Computed values

diffusion of the Ti self-interstitial along the (131) twin boundary in C54 TiSi2, with a the shortest axis and c the longest by RPBE (remark: not checked against measurements; a path might leave an antisite behind; may depend on the cell's width) => migration barrier in the easiest direction minus the bulk's, plus the segregation energy -0.29 eV
diffusion of the Ir vacancy along the Σ5 (310)[001] symmetric tilt grain boundary in CsCl-type IrAl by DFT (r2SCAN) (remark: not checked against measurements) => migration barrier in the easiest direction minus the bulk's, plus the segregation energy -1.18 eV
diffusion of the Si self-interstitial along the coincidence interface of tetragonal WSi2(110) with Ti-terminated TiN(111), 4:9 heterointerface supercell, azimuthal angle 0.2°, misfit strain of 1.2% and 0.4% accommodated in TiN by DFT (r2SCAN) (remark: this method missed its lab check; an idealized interface) => migration barrier in the easiest direction minus the bulk's, plus the segregation energy -1.98 eV
diffusion of the pair of substitutional C and a vacancy on Si sites along the coincidence interface of tetragonal MoSi2(110) with Ta-terminated WC-type TaN(0001), 4:9 heterointerface supercell, azimuthal angle 0.1°, misfit strain of 2.8% and 2.5% accommodated in TaN by DFT (r2SCAN) (remark: this method missed its lab check; an idealized interface; may be too low, as the bulk's cell is small) => migration barrier in the easiest direction minus the bulk's, plus the segregation energy -2.11 eV